Relaxed structures from a DFT study of the reaction BH3(g) + Cl* → BH2* + HCl(g) (exchange with a surface group; the two bonds swap partners) at a surface Ge atom on Cl-covered Ge(001)-2×1

They can include metastable forms and reference structures, such as a clean host or a free molecule. Learned potentials proposed many of the starting structures, and made any amorphous part.

A slab (BCl15Ge112H34), relaxed in r2SCAN+rVV10 with the first 64 atoms held:
162
Lattice="16.001 0 0 0 16.001 0 0 0 25" pbc="T T F"
H 2 0.829 6
H 6 0.829 6
H 10.001 0.829 6
H 14.001 0.829 6
H 2 3.171 6
H 6 3.171 6
H 10.001 3.171 6
H 14.001 3.171 6
H 2 4.829 6
H 6 4.829 6
H 10.001 4.829 6
H 14.001 4.829 6
H 2 7.171 6
H 6 7.171 6
H 10.001 7.171 6
H 14.001 7.171 6
H 2 8.83 6
H 6 8.83 6
H 10.001 8.83 6
H 14.001 8.83 6
H 2 11.172 6
H 6 11.172 6
H 10.001 11.172 6
H 14.001 11.172 6
H 2 12.83 6
H 6 12.83 6
H 10.001 12.83 6
H 14.001 12.83 6
H 2 15.172 6
H 6 15.172 6
H 10.001 15.172 6
H 14.001 15.172 6
Ge 2 2 7
Ge 6 2 7
Ge 10.001 2 7
Ge 14.001 2 7
Ge 2 6 7
Ge 6 6 7
Ge 10.001 6 7
Ge 14.001 6 7
Ge 2 10.001 7
Ge 6 10.001 7
Ge 10.001 10.001 7
Ge 14.001 10.001 7
Ge 2 14.001 7
Ge 6 14.001 7
Ge 10.001 14.001 7
Ge 14.001 14.001 7
Ge 0 2 8.414
Ge 4 2 8.414
Ge 8.001 2 8.414
Ge 12.001 2 8.414
Ge 0 6 8.414
Ge 4 6 8.414
Ge 8.001 6 8.414
Ge 12.001 6 8.414
Ge 0 10.001 8.414
Ge 4 10.001 8.414
Ge 8.001 10.001 8.414
Ge 12.001 10.001 8.414
Ge 0 14.001 8.414
Ge 4 14.001 8.414
Ge 8.001 14.001 8.414
Ge 12.001 14.001 8.414
Ge 4.027 0.001 9.827
Ge 7.969 0.001 9.826
Ge 12.013 0.005 9.836
Ge 15.968 0 9.823
Ge 4.027 3.996 9.819
Ge 7.974 3.998 9.818
Ge 12.042 3.99 9.811
Ge 15.979 4.001 9.822
Ge 4.026 8.005 9.816
Ge 7.975 8.003 9.819
Ge 12.045 8.009 9.809
Ge 15.98 8.002 9.821
Ge 4.033 11.997 9.832
Ge 7.971 12 9.829
Ge 12.011 11.997 9.835
Ge 15.967 12 9.826
Ge 10.014 3.981 11.133
Ge 10.02 8.029 11.127
Ge 1.995 -0.001 11.16
Ge 9.979 0.007 11.189
Ge 2.005 4.003 11.162
Ge 2.004 8.003 11.16
Ge 1.997 12.002 11.158
Ge 9.983 11.985 11.191
Ge 5.998 3.995 11.3
Ge 14.006 3.999 11.306
Ge 5.993 8.014 11.296
Ge 14.01 8.007 11.303
Ge 6.009 11.986 11.331
Ge 13.99 11.996 11.315
Ge 6.003 15.999 11.32
Ge 13.995 15.998 11.312
Ge 10.084 6.005 12.436
Ge 1.992 2.001 12.533
Ge 2.02 6.004 12.539
Ge 1.995 10.004 12.537
Ge 1.993 14.001 12.536
Ge 9.972 2.023 12.574
Ge 9.969 9.976 12.577
Ge 9.986 13.998 12.557
Ge 6.001 6.007 12.722
Ge 14.021 6.005 12.749
Ge 5.997 2.007 12.777
Ge 14.001 2.001 12.765
Ge 6.024 9.981 12.802
Ge 13.981 9.995 12.775
Ge 6 13.997 12.776
Ge 13.992 13.998 12.77
Ge 8.154 6.114 13.881
Ge 11.935 6.038 14.047
Ge 0.088 2.003 14.085
Ge 3.902 1.998 14.074
Ge 11.911 1.996 14.081
Ge 0.1 5.998 14.071
Ge 3.935 6.011 14.086
Ge 0.079 10.002 14.075
Ge 3.909 10.001 14.077
Ge 11.892 9.969 14.097
Ge 0.083 13.999 14.081
Ge 3.904 13.999 14.079
Ge 8.08 13.981 14.111
Ge 11.905 13.989 14.092
Ge 8.054 2.023 14.164
Ge 8.091 9.876 14.182
Ge 8.784 4.167 15.175
Ge 3.256 -0.001 15.333
Ge 0.749 4.005 15.338
Ge 3.274 4.005 15.327
Ge 11.295 4.032 15.283
Ge 0.727 8.001 15.324
Ge 3.243 8.01 15.336
Ge 11.181 7.976 15.345
Ge 0.734 11.998 15.336
Ge 3.255 11.999 15.335
Ge 8.726 11.951 15.349
Ge 11.251 11.981 15.34
Ge 0.735 15.999 15.336
Ge 11.267 15.998 15.346
Ge 8.743 15.992 15.369
Ge 8.672 7.854 15.514
H 6.634 7.054 17.136
B 7.82 7.016 17.247
Cl 4.058 4.006 17.335
Cl 11.939 4.034 17.337
Cl 8.23 5.007 17.276
Cl 12.056 7.944 17.322
Cl 15.994 7.994 17.344
Cl 0.001 0.001 17.358
Cl 4.004 0.007 17.351
Cl 8.037 0.024 17.404
Cl 12.008 0.013 17.366
Cl 0.012 4.01 17.359
Cl 3.889 8.05 17.388
Cl -0.001 11.999 17.357
Cl 3.998 12.013 17.354
Cl 8.027 11.966 17.389
Cl 11.992 11.996 17.361
H 8.363 7.353 18.252

A slab (BCl16Ge112H35), relaxed in r2SCAN+rVV10 with the first 64 atoms held:
164
Lattice="16.001 0 0 0 16.001 0 0 0 25" pbc="T T F"
H 2 0.829 6
H 6 0.829 6
H 10.001 0.829 6
H 14.001 0.829 6
H 2 3.171 6
H 6 3.171 6
H 10.001 3.171 6
H 14.001 3.171 6
H 2 4.829 6
H 6 4.829 6
H 10.001 4.829 6
H 14.001 4.829 6
H 2 7.171 6
H 6 7.171 6
H 10.001 7.171 6
H 14.001 7.171 6
H 2 8.83 6
H 6 8.83 6
H 10.001 8.83 6
H 14.001 8.83 6
H 2 11.172 6
H 6 11.172 6
H 10.001 11.172 6
H 14.001 11.172 6
H 2 12.83 6
H 6 12.83 6
H 10.001 12.83 6
H 14.001 12.83 6
H 2 15.172 6
H 6 15.172 6
H 10.001 15.172 6
H 14.001 15.172 6
Ge 2 2 7
Ge 6 2 7
Ge 10.001 2 7
Ge 14.001 2 7
Ge 2 6 7
Ge 6 6 7
Ge 10.001 6 7
Ge 14.001 6 7
Ge 2 10.001 7
Ge 6 10.001 7
Ge 10.001 10.001 7
Ge 14.001 10.001 7
Ge 2 14.001 7
Ge 6 14.001 7
Ge 10.001 14.001 7
Ge 14.001 14.001 7
Ge 0 2 8.414
Ge 4 2 8.414
Ge 8.001 2 8.414
Ge 12.001 2 8.414
Ge 0 6 8.414
Ge 4 6 8.414
Ge 8.001 6 8.414
Ge 12.001 6 8.414
Ge 0 10.001 8.414
Ge 4 10.001 8.414
Ge 8.001 10.001 8.414
Ge 12.001 10.001 8.414
Ge 0 14.001 8.414
Ge 4 14.001 8.414
Ge 8.001 14.001 8.414
Ge 12.001 14.001 8.414
Ge 4.028 0 9.825
Ge 7.971 0 9.825
Ge 12.026 0 9.823
Ge 15.975 0 9.823
Ge 4.032 4 9.825
Ge 7.965 4.002 9.827
Ge 12.023 3.997 9.815
Ge 15.982 3.999 9.819
Ge 4.028 8 9.826
Ge 7.969 8.001 9.827
Ge 12.025 8.001 9.821
Ge 15.981 8.001 9.823
Ge 4.031 12 9.825
Ge 7.965 11.999 9.827
Ge 12.023 12.004 9.815
Ge 15.983 12.003 9.819
Ge 2.001 0 11.164
Ge 9.998 0 11.162
Ge 2.008 4.001 11.163
Ge 9.997 3.996 11.155
Ge 2.005 8 11.169
Ge 9.999 8.001 11.162
Ge 2.008 11.999 11.163
Ge 9.997 12.004 11.155
Ge 5.999 0.001 11.317
Ge 14.001 0 11.306
Ge 5.995 4.014 11.329
Ge 14 3.983 11.283
Ge 5.997 8 11.321
Ge 14.001 8.001 11.295
Ge 5.995 11.99 11.328
Ge 14 12.018 11.282
Ge 2.001 2.001 12.539
Ge 9.998 2.001 12.538
Ge 2.018 5.998 12.545
Ge 9.997 5.993 12.532
Ge 2.018 10.002 12.545
Ge 9.994 10.007 12.534
Ge 2.001 14 12.539
Ge 9.998 14 12.537
Ge 14.002 5.977 12.719
Ge 14.003 10.024 12.718
Ge 5.996 2.005 12.774
Ge 14.002 1.999 12.759
Ge 5.985 6.016 12.803
Ge 5.985 9.986 12.799
Ge 5.997 13.998 12.775
Ge 14.002 14.002 12.76
Ge 0.069 5.975 14.033
Ge 11.936 5.973 14.041
Ge 0.069 10.027 14.033
Ge 11.935 10.029 14.04
Ge 0.086 2.001 14.078
Ge 3.905 2.005 14.09
Ge 8.089 2.004 14.086
Ge 11.914 1.998 14.074
Ge 3.898 6.021 14.142
Ge 8.093 5.993 14.095
Ge 3.899 9.984 14.141
Ge 8.09 10.008 14.098
Ge 0.087 14 14.079
Ge 3.906 14 14.09
Ge 8.09 13.999 14.085
Ge 11.914 14.003 14.074
Ge 8.874 8 15.249
Ge 0.732 0 15.333
Ge 3.253 0.002 15.342
Ge 8.742 0 15.337
Ge 11.264 0.001 15.333
Ge 0.724 4.004 15.334
Ge 11.276 3.999 15.333
Ge 0.622 8.001 15.254
Ge 11.367 8.002 15.262
Ge 0.727 11.997 15.335
Ge 8.753 12.004 15.35
Ge 11.275 12.002 15.332
Ge 3.246 4 15.356
Ge 8.755 3.998 15.35
Ge 3.122 8.003 15.379
Ge 3.249 12.006 15.355
H 6.137 7.023 16.571
H 6.166 9.078 16.591
B 6.318 8.042 17.194
Cl 15.768 8 17.228
Cl 12.025 4.015 17.348
Cl 15.969 4.016 17.346
Cl 12.03 8.002 17.309
Cl 12.026 11.985 17.346
Cl 15.974 11.982 17.348
Cl 3.979 0 17.366
Cl 12.005 0.001 17.352
Cl 15.992 -0.001 17.352
Cl 3.966 3.98 17.38
Cl 8.03 4.008 17.373
Cl 8.416 8.003 17.404
Cl 3.975 12.018 17.377
Cl 8.025 11.993 17.372
Cl 8.005 15.998 17.357
Cl 3.386 7.997 17.505
H 6.06 8.038 18.356

A slab (BCl16Ge112H35), relaxed in r2SCAN+rVV10 with the first 64 atoms held:
164
Lattice="16.001 0 0 0 16.001 0 0 0 25" pbc="T T F"
H 2 0.829 6
H 6 0.829 6
H 10.001 0.829 6
H 14.001 0.829 6
H 2 3.171 6
H 6 3.171 6
H 10.001 3.171 6
H 14.001 3.171 6
H 2 4.829 6
H 6 4.829 6
H 10.001 4.829 6
H 14.001 4.829 6
H 2 7.171 6
H 6 7.171 6
H 10.001 7.171 6
H 14.001 7.171 6
H 2 8.83 6
H 6 8.83 6
H 10.001 8.83 6
H 14.001 8.83 6
H 2 11.172 6
H 6 11.172 6
H 10.001 11.172 6
H 14.001 11.172 6
H 2 12.83 6
H 6 12.83 6
H 10.001 12.83 6
H 14.001 12.83 6
H 2 15.172 6
H 6 15.172 6
H 10.001 15.172 6
H 14.001 15.172 6
Ge 2 2 7
Ge 6 2 7
Ge 10.001 2 7
Ge 14.001 2 7
Ge 2 6 7
Ge 6 6 7
Ge 10.001 6 7
Ge 14.001 6 7
Ge 2 10.001 7
Ge 6 10.001 7
Ge 10.001 10.001 7
Ge 14.001 10.001 7
Ge 2 14.001 7
Ge 6 14.001 7
Ge 10.001 14.001 7
Ge 14.001 14.001 7
Ge 0 2 8.414
Ge 4 2 8.414
Ge 8.001 2 8.414
Ge 12.001 2 8.414
Ge 0 6 8.414
Ge 4 6 8.414
Ge 8.001 6 8.414
Ge 12.001 6 8.414
Ge 0 10.001 8.414
Ge 4 10.001 8.414
Ge 8.001 10.001 8.414
Ge 12.001 10.001 8.414
Ge 0 14.001 8.414
Ge 4 14.001 8.414
Ge 8.001 14.001 8.414
Ge 12.001 14.001 8.414
Ge 4.026 -0.001 9.821
Ge 7.973 0 9.822
Ge 15.974 0.001 9.824
Ge 4.028 4.002 9.826
Ge 7.974 4.001 9.824
Ge 12.027 4.003 9.825
Ge 15.973 4.001 9.825
Ge 4.026 7.999 9.824
Ge 7.972 7.999 9.824
Ge 12.025 7.998 9.825
Ge 15.971 7.999 9.825
Ge 4.026 12 9.823
Ge 7.971 12.002 9.818
Ge 12.032 12.001 9.819
Ge 15.976 12.002 9.821
Ge 12.034 15.999 9.818
Ge 10.001 12.004 11.146
Ge 10.007 15.997 11.148
Ge 2.001 0.001 11.162
Ge 1.999 4.001 11.163
Ge 9.999 4.003 11.165
Ge 1.998 8 11.163
Ge 9.997 7.991 11.165
Ge 2 12 11.162
Ge 5.997 0 11.305
Ge 14.001 0.003 11.311
Ge 6.003 4.004 11.315
Ge 14 4.001 11.314
Ge 6 7.998 11.311
Ge 13.997 7.997 11.314
Ge 6 12.002 11.306
Ge 14.006 12.003 11.306
Ge 2.002 2.001 12.54
Ge 10.013 1.992 12.521
Ge 1.995 6 12.541
Ge 1.998 10 12.539
Ge 10 10.006 12.516
Ge 2.001 14.001 12.537
Ge 10.004 14 12.525
Ge 9.99 5.996 12.56
Ge 5.997 1.998 12.76
Ge 13.995 2.002 12.773
Ge 6.004 6.005 12.78
Ge 13.992 5.997 12.778
Ge 5.999 10.001 12.761
Ge 14.007 10.003 12.76
Ge 5.999 14.002 12.762
Ge 14.004 14.002 12.764
Ge 8.099 1.993 14.042
Ge 0.088 2 14.079
Ge 3.913 2.002 14.086
Ge 11.904 2.009 14.089
Ge 0.085 6.002 14.089
Ge 3.908 5.997 14.081
Ge 8.086 5.996 14.124
Ge 11.899 5.988 14.103
Ge 0.089 9.999 14.087
Ge 3.913 10.004 14.077
Ge 8.096 10.013 14.064
Ge 11.909 10.01 14.05
Ge 0.091 14.001 14.08
Ge 3.912 14.002 14.08
Ge 8.093 14.006 14.064
Ge 11.912 14.005 14.07
Ge 0.74 0 15.336
Ge 3.261 0.001 15.337
Ge 8.737 0.001 15.321
Ge 11.257 0 15.33
Ge 0.734 3.998 15.337
Ge 3.254 4.001 15.343
Ge 0.749 8 15.345
Ge 3.268 8.002 15.329
Ge 8.784 8.026 15.323
Ge 11.325 8.02 15.344
Ge 0.74 12.002 15.338
Ge 3.262 12.002 15.336
Ge 8.747 12.01 15.321
Ge 11.266 12.004 15.321
Ge 8.707 3.963 15.35
Ge 11.238 3.993 15.379
Cl 12.333 8.127 17.233
Cl 7.757 3.711 17.257
H 9.663 6.199 17.334
Cl 4.023 8.003 17.345
Cl 7.899 8.152 17.341
Cl 8.002 11.997 17.339
Cl 12.002 12.009 17.341
Cl 7.992 15.947 17.337
Cl 3.998 -0.001 17.357
Cl 3.953 4.01 17.375
Cl 12.031 3.957 17.375
Cl 15.999 3.995 17.357
Cl 0.076 7.999 17.386
Cl 0.005 12.002 17.359
Cl 4.002 11.998 17.355
Cl -0.001 15.999 17.354
Cl 11.991 15.986 17.351
B 9.213 6.726 18.329
H 8.39 6.11 18.929
H 9.923 7.485 18.909
